Task: estimate the HSE result for B interstitial migration in InP (charge state +1).
Answer: migration energy for three-dimensional diffusion 0.92 eV